Calculated properties

transition-state theory on RPBE//r2SCAN+rVV10 predicts that the reaction O-ZrI3* + NH3 → O-ZrI2(NH2)* + HI (co-reactant's ligand exchange; following O-H* + ZrI4 → O-ZrI3* + HI; the grafted Zr is bonded to one O and one OH of the surface) on α-cristobalite SiO2(101) with a single-silanol density of 4.9 nm⁻² (1.63 nm² cell) (remark: r2SCAN+rVV10 missed its lab check on barriers) has a common logarithm of the rate coefficient in s⁻¹ for reaction from the adsorbed state at T = 400 °C of 1.4.
transition-state theory on r2SCAN+rVV10 predicts that the reaction C2H4(g) → C2H4* (addition to dangling bonds; one C atom bonds to each site) at the two atoms of one dimer (bare Ge and bare Ge) on otherwise chlorine-covered germanium (001)-(2×1) surface (2.56 nm² cell) (remark: this method missed its lab check on barriers) has a log10 of the rate coefficient in s⁻¹ for crossing the barrier out of the adsorbed state at 300 °C of 9.8, a log10 of the rate coefficient in s⁻¹ for crossing the barrier out of the adsorbed state at 400 °C of 10.2 and a log10 of the rate coefficient in s⁻¹ for crossing the barrier out of the adsorbed state at 500 °C of 10.5.
transition-state theory on r2SCAN+rVV10 predicts that the etch step (*N)SiF3 + HF(g) + H2O(g) → *NH + H2O(g) + SiF4(g) (HF breaking the last Si-N back bond, with H2O as the proton's relay; once the site has reacted with 2 HF) on amorphous Si3N4 with 4.3 NH2 and 4.3 NH per nm² (at the Si that starts bonded to F at 1.58, F at 1.58, F at 1.58 and N at 1.67 Å, whose 1.67 Å bond breaks, 1.16 nm² cell) (remark: this method missed its lab check on barriers; a proton is already shared or passed in the adsorbed state; its edge-sharing tetrahedra may be unusually reactive; one patch of a glass that a learned potential made; one site of one small amorphous model; the surface is metastable, as it has a lower form) has a common logarithm of the rate coefficient in s⁻¹ for crossing the barrier from the adsorbed state at 25 °C of -10.7, a common logarithm of the rate coefficient in s⁻¹ for crossing the barrier from the adsorbed state at 250 °C of -1.2 and a common logarithm of the rate coefficient in s⁻¹ for crossing the barrier from the adsorbed state at 600 °C of 3.9.